Computed values

We ran r2SCAN+rVV10 on r2SCAN geometries on an interstitial Ga atom in a-SiOₓ (x = 1.75) (Fermi level in the centre of the gap) (remark: not checked against measurements; the glass is a bond-switching model) and found that its most stable charge state is 1 e.
We ran r2SCAN+rVV10 on the reaction O-VCl3* + H2O + H2O → O-VCl2(OH)* + HCl + H2O (co-reactant's ligand exchange; following O-H* + VCl4 → O-VCl3* + HCl; the grafted V is bonded to one O and one OH of the surface) on α-cristobalite SiO2(101) with 4.9 single silanols per nm² (1.63 nm² cell) and found that its lower-bound estimate of the transition structure's imaginary frequency is 160 cm-1.